First-principles data

## SrHfO₃ perovskite with 1 Mg on Hf sites and 1 oxygen vacancy per 8 f.u., lowest-energy configuration found, zero stress, space group P1, pseudocubic axes with a ≤ b ≤ c
PBEsol on r2SCAN+rVV10 geometries results
remark: this method missed its lab check
electronic contribution to the permittivity along a: 4.32
high-frequency dielectric constant along b: 4.29
ε_∞ (E ∥ c): 4.30

## TiO₂ (rutile), (101) film at -3% biaxial strain, space group P21/c, the ideal rutile cell's axes
PBEsol on r2SCAN+rVV10 geometries results
remark: this method missed its lab check
electronic contribution to the permittivity along a: 7.66
high-frequency dielectric constant along b: 7.51
ε_∞ (E ∥ c): 8.69

## indium- and chlorine-doped TiO₂ anatase (1 In in place of titanium and 1 Cl in place of oxygen in 8 formula units), minimum-energy configuration among those examined, symmetry P1, at zero applied stress, ideal anatase axes ordered a ≤ b
DFT (LDA) results
remark: the same calculation in PBEsol on the r2SCAN+rVV10 structure missed its lab check; functionals give different forms of the anatase cell; one mode may be slightly unstable
electronic contribution to the permittivity along a: 6.56
high-frequency dielectric constant along b: 6.01
ε_∞ (E ∥ c): 5.99

## rutile TiO₂ supercell (8 formula units) with 1 La substituting for Ti and 1 F for O, space group P1, lowest-energy configuration sampled, fully relaxed at zero pressure, a ≤ b in the parent rutile frame
PBEsol on r2SCAN+rVV10 geometries results
remark: this method missed its lab check; the rutile cell is partly reconstructed
electronic contribution to the permittivity along a: 5.48
high-frequency dielectric constant along b: 5.46
ε_∞ (E ∥ c): 6.30

## rutile-based superlattice of TiO₂ and SnO₂ layered parallel to the (100) plane, m = 5 and n = 1 cation layers, stress σ = 0, SG P2/m, parent rutile basis
PBEsol on r2SCAN+rVV10 geometries results
remark: this method missed its lab check; the rutile cell can't hold a distortion that may lower it
electronic contribution to the permittivity along a: 6.61
high-frequency dielectric constant along b: 6.79
ε_∞ (E ∥ c): 8.05

## perovskite SrHfO₃ supercell of 8 formula units with 1 Hf replaced by Sc and 1 H added interstitially, lowest-energy configuration found, zero stress, space group P1, pseudocubic axes with a ≤ b ≤ c
DFT (LDA) results
remark: the same calculation in PBEsol on the r2SCAN+rVV10 structure missed its lab check
electronic contribution to the permittivity along a: 4.45
high-frequency dielectric constant along b: 4.45
ε_∞ (E ∥ c): 4.37

## perovskite SrTiO3 with 1 Zn for Ti and 2 Nb for Ti in 4 formula units, lowest arrangement found, stress-free, space group P1, pseudocubic axes a ≤ b ≤ c
DFT-PBEsol results
remark: the same calculation in PBEsol on the r2SCAN+rVV10 structure missed its lab check
electronic contribution to the permittivity along a: 5.28
high-frequency dielectric constant along b: 5.26
ε_∞ (E ∥ c): 5.23

## rutile TiO₂ supercell (8 formula units) with 2 Ga substituting for Ti and 2 Cl for O, most stable of the configurations tested, unstressed, monoclinic Cm, axes as in ideal rutile with a ≤ b
PBEsol on r2SCAN+rVV10 geometries results
remark: this method missed its lab check
electronic contribution to the permittivity along a: 5.52
high-frequency dielectric constant along b: 5.52
ε_∞ (E ∥ c): 6.64

## perovskite SrHfO₃ with 6 Sr replaced by Ba in a supercell of 8 formula units, one quasi-random cell, stress-free, space group Pmma, pseudocubic axes a ≤ b ≤ c
DFT (LDA) results
remark: the same calculation in PBEsol on the r2SCAN+rVV10 structure missed its lab check; its symmetry isn't settled
electronic contribution to the permittivity along a: 4.65
high-frequency dielectric constant along b: 4.66
ε_∞ (E ∥ c): 4.74

## perovskite BaTiO3, (001) film at +1% biaxial strain, space group Amm2, pseudocubic axes a ≤ b
DFT-PBEsol results
remark: the same calculation in PBEsol on the r2SCAN+rVV10 structure missed its lab check
electronic contribution to the permittivity along a: 5.77
high-frequency dielectric constant along b: 5.77
ε_∞ (E ∥ c): 6.29

## RP-structured Ca₂HfO₄, Pbca (No. 61), (001) film strained biaxially by +2%, axes of the Ruddlesden-Popper aristotype cell, a ≤ b
DFT (LDA) results
remark: the same calculation in PBEsol on the r2SCAN+rVV10 structure missed its lab check
electronic contribution to the permittivity along a: 4.10
high-frequency dielectric constant along b: 4.10
ε_∞ (E ∥ c): 3.98

## anatase TiO2 with 2 Mg for Ti and 4 Ta for Ti in 12 formula units, lowest arrangement found, stress-free, space group P-1, the ideal anatase cell's axes a ≤ b
DFT-PBEsol results
remark: the same calculation in PBEsol on the r2SCAN+rVV10 structure missed its lab check
electronic contribution to the permittivity along a: 5.62
high-frequency dielectric constant along b: 5.59
ε_∞ (E ∥ c): 5.17